[r2SCAN] monoclinic ordered Sc₀.₁₂₅Al₀.₈₇₅N in Cm, monoclinic, Mg-for-Al substitution (MgAl), chemically ordered alloy, 2a site, 4 N neighbors, mean bond length 1.91 Å: distance between Mg and its nearest neighbor N in the 0 charge state = 2.01 Å, Δr(Mg) from the lattice site, q = 0 = 0.12 Å
[DD-RSH-CAM] InAl7N8 in Cm, Mg on Al's site, an ordered alloy, on the 2a site with 4 N neighbours at a mean 1.91 Å: distance between Mg and its nearest neighbor N in the 0 charge state = 2.03 Å, Δr(Mg) from the lattice site, q = 0 = 0.09 Å, distance between Mg and its nearest neighbor N in the -1 charge state = 2.03 Å, Δr(Mg) from the lattice site, q = -1 = 0.01 Å
[DD-RSH-CAM] α-silicon nitride in P31c, trigonal, Mg interstitial (Mgᵢ): distance between Mg and its nearest neighbor N in the +2 charge state = 2.22 Å, distance between Mg and its nearest neighbor N in the 0 charge state = 2.21 Å
[HSE06] monoclinic YAl₃N₄ in Cm, monoclinic, Mg-for-Al substitution (MgAl), chemically ordered alloy, 2a site, 4 N neighbors, mean bond length 1.95 Å (remark: this charge state isn't settled): distance between Mg and its nearest neighbor N in the +3 charge state = 2.03 Å, Δr(Mg) from the lattice site, q = +3 = 0.83 Å, distance between Mg and its nearest neighbor N in the +2 charge state = 2.01 Å, Δr(Mg) from the lattice site, q = +2 = 0.66 Å
[HSE06] orthorhombic silicon carbodiimide nitride (Si₂CN₄) in Aea2, orthorhombic, Mg interstitial (Mgᵢ): distance between Mg and its nearest neighbor N in the +2 charge state = 2.14 Å, distance between Mg and its nearest neighbor N in the +1 charge state = 2.04 Å, distance between Mg and its nearest neighbor N in the 0 charge state = 2.02 Å
[DD-RSH-CAM] monoclinic ordered Ga₀.₁₂₅Al₀.₈₇₅N in Cm, monoclinic, Mg interstitial (Mgᵢ), ordered alloy: distance between Mg and its nearest neighbor N in the +2 charge state = 2.00 Å, distance between Mg and its nearest neighbor N in the 0 charge state = 2.06 Å
[HSE06] h-BN in P63/mmc, interstitial Mg: distance between Mg and its nearest neighbor N in the +2 charge state = 2.24 Å, distance between Mg and its nearest neighbor B in the +1 charge state = 2.22 Å, distance between Mg and its nearest neighbor B in the 0 charge state = 2.13 Å
[HSE06] monoclinic Al₇BN₈ in Cm, monoclinic, Mg interstitial (Mgᵢ), ordered alloy (remark: the guest may have taken a host atom's site; this charge state isn't settled): distance between Mg and its nearest neighbor N in the -1 charge state = 2.06 Å, distance between Mg and its nearest neighbor N in the -2 charge state = 2.06 Å
[DD-RSH-CAM] orthorhombic tantalum(V) nitride (Ta₃N₅) in Cmcm, orthorhombic, Mg interstitial (Mgᵢ): distance between Mg and its nearest neighbor N in the +2 charge state = 2.24 Å